Computed values

* Ni3Si2 (Pnma, no. 62): PBEsol magnetic moment 0.0 μB/atom
* Ba4BiSe3 (Pm-3m, no. 221): r2SCAN+rVV10 magnetic moment 0.1 μB/atom
* beta-ZrSi (Cmcm): r2SCAN formation energy -1.0 eV/atom [experiment: ZrSi (orthorhombic): formation enthalpy = -35.4 kcal/mol]
* NbMnCo2 (P4/mmm, no. 123): r2SCAN largest atomic moment 3.53 μB, magnetisation 1.32 T, size of the spin polarisation at Fermi level 67 %, lead of parallel spins over the best other order 5 meV per magnetic atom
* MnPtAl (P63/mmc, no. 194): r2SCAN density 10.30 g/cm³, energy above competing phases -14 meV/atom, cohesive energy 5.00 eV/atom, states at Fermi level 0.31 per eV per atom
* BiSc(BO3)2 (R-3, no. 148): r2SCANh magnetic moment 0.0 μB/atom
* BiIn4Te3 (R-3m, no. 166): the RPA on formation and cohesion (on r2SCAN's orbitals) formation energy by the RPA -0.25 eV per atom, cohesive energy by the RPA 2.63 eV per atom
* ZrMnFe (Imma, no. 74), (013) surface: r2SCAN work function 3.9 eV
* Sr3GeN3 (R-3, no. 148): HSE06 theoretical band gap 0.8 eV
* SrNiGa2Ge (I4mm, no. 107), (110) surface, spin-restricted: r2SCAN surface energy 1.0 J/m2
* LiFeO2 (C2/m, no. 12): r2SCAN volume 9 Å³/atom
* Sr3Cd2P2Se2 (R-3m, no. 166): a fit to the RPA's screening (on r2SCAN's bands) inverse range of the screening 1.21 Å⁻¹